crystal; symmetry; system; method; result
La2MgVO6; P21/c; -; r²SCAN+U; "√⟨u_a²⟩ of La at 298 K 0.073 Å; r.m.s. amplitude of vibration of lanthanum parallel to the b axis at 298 K 0.077 Å; rms displacement of La along c at 298 K 0.070 Å; √⟨u_a²⟩ of Mg at 298 K 0.065 Å; r.m.s. amplitude of vibration of magnesium parallel to the b axis at 298 K 0.066 Å; rms displacement of Mg along c at 298 K 0.064 Å"
Pt5Al3; Pbam, no. 55; Pt 4f level, reference: platinum, in space group 225; r2SCAN; "Fermi-level-referenced binding energy (BE) 72.15 eV; core-level binding energy shift 1.08 eV; core-level shift in the initial-state approximation 0.44 eV; final-state contribution to the CLS 0.63 eV"
AgScP2O7; C2, no. 5; at 600 K; r2SCAN; "frequency below which phonons contribute 50% of κ_L 119 cm^-1; frequency below which phonons contribute 90% of κ_L 519 cm^-1"
alpha-Zn3(PO4)2; C2/c; -; r2SCAN; "maximum phonon wavenumber 1185 cm^-1; highest Γ-point LO phonon wavenumber 1185 cm^-1; centroid of the phonon DOS 461 cm^-1; Debye temp. (from avg. phonon frequency) 884 K; largest frequency gap in the phonon band structure 259 cm^-1; E_ZPE 85.7 meV/atom"